Q: What does r2SCAN give for the (21-31) surface of ScFe3Si2 (P6/mmm)?
A: The specific surface energy is 2.17 J/m2.